a Si dangling bond (backed by three O) with Sb in place of the Si near the interface of SiO2 on Si0.75Ge0.25(001) strained to Si (3.6 Å into the amorphous SiO2 from interface 2) was studied in DFT-r2SCAN (remark: one site in one model; shallow levels aren't counted), where its lowest-energy charge state over the entire Si₀.₇₅Ge₀.₂₅ bandgap equals 0.00 e.